First-principles data

FeOCl (space group Cm) (transition: Curie) was studied in r²SCAN+U fit to orders, mean field, where its T_C^MFA (total-energy mapping) equals 529 K.
Within r²SCAN fit to orders, mean field, Sr2Mn5As4F2 (space group P-4m2) (transition: Curie) is found to have a T_C^MFA (total-energy mapping) of 1341 K.
Rb2NiVCl6 (space group Fm-3m) (transition: Curie) was studied in r²SCAN+U fit to orders, mean field, where its T_C^MFA (total-energy mapping) equals 140 K.
CrVO4 (space group Cc) was studied in r²SCAN+U+rVV10 fit to orders, mean field, where its T_C^MFA (total-energy mapping) equals 103 K.